adsorbate-free c(4×4)β GaAs(001), neutral Te atom on As's site, slab model with a 1.28 nm² lateral cell; rev-vdW-DF2//r2SCAN+rVV10 (remark: r2SCAN+rVV10 missed its lab check; may include the trapping of the dopant's carrier); surface segregation energy relative to the eighth atomic layer (negative when favoured): -0.54 eV; segregation energy from the eighth atomic layer to the second atomic layer (a fourfold site next to two anions) (negative if favourable): -0.27 eV; segregation energy from the eighth atomic layer to the second atomic layer (a threefold site next to one anion) (negative if favourable): -0.90 eV; energy of segregation from the 8th to the 4th atomic layer (negative when favoured): -0.36 eV; segregation energy from the eighth atomic layer to the sixth atomic layer (negative if favourable): -0.12 eV